First-principles data

Ti4Ir5Cu (space group P4/mmm) by r2SCAN => 400–700 nm absorption cross section per volume of a sphere in water in the small-particle limit 7.6 μm²/μm³, 700–1350 nm absorption cross section per volume of a sphere in water in the small-particle limit 4.9 μm²/μm³
ThCr2Si2-type HoIr2Si2 by r2SCAN => 400–700 nm absorption cross section per volume of a sphere in water in the small-particle limit 18 μm²/μm³, 700–1350 nm absorption cross section per volume of a sphere in water in the small-particle limit 5.3 μm²/μm³
Pd2PtZn8 (space group C2/m) by r2SCAN => 400–700 nm absorption cross section per volume of a sphere in water in the small-particle limit 24 μm²/μm³, 700–1350 nm absorption cross section per volume of a sphere in water in the small-particle limit 3.7 μm²/μm³
Au3Sb (space group Pnma) by r2SCAN => 400–700 nm absorption cross section per volume of a sphere in water in the small-particle limit 14 μm²/μm³, 700–1350 nm absorption cross section per volume of a sphere in water in the small-particle limit 2.8 μm²/μm³
Pt5InSi (space group P4/mmm) by r2SCAN => 400–700 nm absorption cross section per volume of a sphere in water in the small-particle limit 13 μm²/μm³, 700–1350 nm absorption cross section per volume of a sphere in water in the small-particle limit 3.8 μm²/μm³
Ba2InGa (space group Amm2) by r2SCAN => 400–700 nm absorption cross section per volume of a sphere in water in the small-particle limit 21 μm²/μm³, 700–1350 nm absorption cross section per volume of a sphere in water in the small-particle limit 6.7 μm²/μm³
tetragonal CaMgAu (space group I4/mmm) by r2SCAN => 400–700 nm absorption cross section per volume of a sphere in water in the small-particle limit 31 μm²/μm³, 700–1350 nm absorption cross section per volume of a sphere in water in the small-particle limit 3.2 μm²/μm³
orthorhombic La3Zn4Si4 (space group Immm) by r2SCAN => 400–700 nm absorption cross section per volume of a sphere in water in the small-particle limit 12 μm²/μm³, 700–1350 nm absorption cross section per volume of a sphere in water in the small-particle limit 5.0 μm²/μm³
cubic MgNi6ZnN2 (space group Fm-3m) by r2SCAN => 400–700 nm absorption cross section per volume of a sphere in water in the small-particle limit 17 μm²/μm³, 700–1350 nm absorption cross section per volume of a sphere in water in the small-particle limit 9.8 μm²/μm³
cubic NiPdCuGa (space group F-43m) by r2SCAN => 400–700 nm absorption cross section per volume of a sphere in water in the small-particle limit 23 μm²/μm³, 700–1350 nm absorption cross section per volume of a sphere in water in the small-particle limit 6.3 μm²/μm³
Sc5SnS4 (space group I4/m) by r2SCAN => 400–700 nm absorption cross section per volume of a sphere in water in the small-particle limit 21 μm²/μm³, 700–1350 nm absorption cross section per volume of a sphere in water in the small-particle limit 15 μm²/μm³
CaHf2Pd9 (space group P4/mmm) by r2SCAN => 400–700 nm absorption cross section per volume of a sphere in water in the small-particle limit 8.5 μm²/μm³, 700–1350 nm absorption cross section per volume of a sphere in water in the small-particle limit 3.1 μm²/μm³
hexagonal Zr3NiPtAuAl3 (space group P-6) by r2SCAN => 400–700 nm absorption cross section per volume of a sphere in water in the small-particle limit 15 μm²/μm³, 700–1350 nm absorption cross section per volume of a sphere in water in the small-particle limit 4.4 μm²/μm³
tetragonal CrCo2Ru (space group P4/mmm) by r2SCAN => 400–700 nm absorption cross section per volume of a sphere in water in the small-particle limit 7.5 μm²/μm³, 700–1350 nm absorption cross section per volume of a sphere in water in the small-particle limit 3.1 μm²/μm³
tetragonal PtSeCl (space group P42/mmc) by r2SCAN => 400–700 nm absorption cross section per volume of a sphere in water in the small-particle limit 24 μm²/μm³, 700–1350 nm absorption cross section per volume of a sphere in water in the small-particle limit 0.41 μm²/μm³
rock-salt NpSb by r²SCAN+rVV10 => 400–700 nm absorption cross section per volume of a sphere in water in the small-particle limit 12 μm²/μm³, 700–1350 nm absorption cross section per volume of a sphere in water in the small-particle limit 5.6 μm²/μm³